Simulation summary

formula, system, theory, remark, initial-state O 1s binding-energy shift (relative to its element's mean in the defect-free film) [eV], initial-state O 1s binding-energy shift (relative to the same atom without the defect) [eV]
InGaZnO4 in the amorphous phase, "O atom (neighbours Ga at 1.82 Å (which has 4 O), Zn at 1.98 Å (5 O), In at 2.26 Å (6 O), Zn at 2.29 Å (4 O); 3.9 Å from the defect) at interstitial H (charge -1; as H on metal; nearest metals Ga at 1.6 Å, Zn at 1.8 Å, Zn at 2.9 Å, Ga at 3.1 Å and Zn at 3.5 Å)", r²SCAN, "not checked against measurements; a learned potential made the glass; usually not the lowest form at this charge; includes a lasting rearrangement of the glass; without the cell's charged background, about 0.2 eV higher per unit of positive charge; with the core hole its sign may differ", 0.29, 0.56
Ga2O3 in the amorphous phase, "O atom (bonded to 3 Ga; 3.66 Å from the defect) at an O vacancy holding one H (charge +1; as H on metal; the missing O was bonded to 3 Ga; nearest metals Ga at 1.8 Å, Ga at 1.9 Å, Ga at 2.4 Å, Ga at 3.3 Å and Ga at 3.6 Å)", r²SCAN, "not checked against measurements; a learned potential made the glass; without the cell's charged background, about 0.2 eV higher per unit of positive charge; with the core hole its sign may differ", -0.34, 0.01